Computed values

[HSEsol] V3AsN [Cmcm], (110) surface, 5.9 Å film (remark: doubtful: it includes the strain energy of another functional's geometry): surface energy γ = 2.15 J/m^2
[r²SCAN+rVV10] NiCu4Al2 [R3m], (11-20)-oriented surface, 4.0 Å thick: density of states within about 0.2 eV of the Fermi energy = 0.658 states/eV per atom